Computed values

crystal, symmetry, theory, result
Al₇Pd₁₆Zr₆, Fm-3m, DFT (r2SCAN), formation energy from the elements -0.88 eV per atom
Ag₂Ba₂S₂Se, C2/m, hybrid DFT (HSE06), calculated minimum direct energy gap 2.10 eV; calculated fundamental gap including spin–orbit effects 1.94 eV